DFT results

InCs3Cl6 (R-3) | HSE06 | max. Γ phonon freq. (computed cell) 269.4 1/cm
Y4Te3Se2S2 (C2) | PBEsol | max. Γ phonon freq. (computed cell) 264.3 1/cm
In2BaTe2Se2 (C2) | r²SCAN | max. Γ phonon freq. (computed cell) 220.6 1/cm | enthalpy of mixing ΔH_mix from the I422 end members BaIn2Te4 and BaIn2Se4 13.46 meV/atom
AgInGa4TeS3Se4 (Cm) | HSE06 | max. Γ phonon freq. (computed cell) 340.2 1/cm | enthalpy of mixing ΔH_mix from the P-42m end members AgInGa4S4Se4 and AgInGa4Te4Se4 0.215 meV/atom
Pt3RhB4 (C222) | PET-OMat-S (machine-learned potential) | max. Γ phonon freq. (computed cell) 832.3 1/cm
Ca3SrO4 (P-43m) | r²SCAN | max. Γ phonon freq. (computed cell) 450.1 1/cm | enthalpy of mixing ΔH_mix from the F-43m end members CaO and SrO 11.00 meV/atom
Cu2TlKBr4 (I222) | LDA | max. Γ phonon freq. (computed cell) 307.2 1/cm
VNbF6 (I4/mmm), [110] axis strained by +1%, remaining dimensions unchanged | CHGNet 0.3.0 (machine-learned potential) (remark: doubtful) | max. Γ phonon freq. (computed cell) 447.5 1/cm | E_strained − E_unstrained 0.810 meV/atom | uniaxial stress σ (positive in tension) 1.537 GPa
InGa3Sb3As (Pm) | r²SCAN | max. Γ phonon freq. (computed cell) 244.5 1/cm | enthalpy of mixing ΔH_mix from the Pm end members InGa3Sb4 and InGa3As4 -3.850 meV/atom
Zn3MnTe4 (P-42m), biaxial ε∥ = -0.8%, (110) plane | PET-OMat-S+D3(BJ) (machine-learned potential) | max. Γ phonon freq. (computed cell) 216.6 1/cm | E_strained − E_unstrained 0.816 meV/atom | average in-plane stress (tensile positive) -0.594 GPa
PoTe3Cl4 (Cm) | r2SCAN+D3(BJ) | max. Γ phonon freq. (computed cell) 300.5 1/cm | enthalpy of mixing ΔH_mix from the C2/m end members PoCl and TeCl -2.033 meV/atom
Si2STe3 (Cm) | rVV10 | max. Γ phonon freq. (computed cell) 482.0 1/cm
ZnAgCuSiSe4 (I-4) | HSE06 | max. Γ phonon freq. (computed cell) 415.2 1/cm | enthalpy of mixing ΔH_mix from the I-42m end members Cu2ZnSiSe4 and Ag2ZnSiSe4 8.719 meV/atom | directional harmonic mean hole mass ⟨1/mh*⟩⁻¹ 0.359 m_e
KCs3I4 (Cmmm) | r²SCAN | max. Γ phonon freq. (computed cell) 89.08 1/cm
Zn3PtCuMg (Amm2) | SevenNet-l3i5 (machine-learned potential) | max. Γ phonon freq. (computed cell) 268.6 1/cm | enthalpy of mixing ΔH_mix from the P6/mmm end members MgPt2Zn3 and MgCu2Zn3 -24.56 meV/atom
LiHIBr (Cm) | PBEsol | max. Γ phonon freq. (computed cell) 1783 1/cm